Simulation summary

Task: estimate the rev-vdW-DF2 result for the band of the B-O stretch of O bonded to B and Si (mixed with the symmetric B-O stretch of OH bonded to B; one mode per cell) at the reacting site before the step B-O-H* + HfCl4 → B-O-HfCl3* + HCl (earlier: BCl3 binds at O-H and loses Cl as HCl, then H2O replaces the grafted group's Cl with OH, releasing HCl (twice)) on hydroxylated α-cristobalite SiO<sub>2</sub>(101) (single silanols, 4.9 OH/nm²) (computational cell 1.6 nm² in area) (remark: not checked against measurements).
Answer: out-of-plane IR intensity per cell 240 km/mol